Computed values

* VAsO5 (P4/nmm): DD-RSH-CAM calculated bandgap energy 5.1 eV
* Ti6W5Ru (Immm): PET-OMat-S (machine-learned potential) average volume per atom 16 A^3/atom
* calcium silver germanide (CaAg2Ge2) (I4/mmm), ε_biax = +1.5% in the (001) plane: DFT-r2SCAN perpendicular strain ε⊥ along the (001) normal -1.388 %
* Ga4Al3InAs6P2 (Cm): DFT-HSE06 density 4.490 g cm⁻³, average nearest-neighbor distance ⟨dNN⟩ 2.426 Å, a 13.89 Å, length of lattice vector b 8.013 Å, unit-cell edge length c 8.020 Å, β (conventional cell) 125.2 °
* CoPd2RuGe8 (C2): DFT (LDA) N(E) within ~0.4 eV of EF 0.376 states/eV per atom
* ScPt2Cd (P4/mmm), at 5 GPa: WC calculated bandgap energy 0.0 eV
* TiSiO4 (I-4m2): DFT-r2SCAN hole effective mass (harmonic mean over directions) 3.605 m0
* Sc3MoCo4 (P4/mmm): PBEsol+DMFT (remark: doubtful: the result may owe much to the strain of another method's geometry) largest long-lived d-shell local moment in the paramagnetic state 0.791 μB, m*/m_band 2.037